hybrid DFT (HSE06) gives B₂P₂O₇F₂ in P2₁2₁2, #18 a calculated smallest direct gap of 7.99 eV.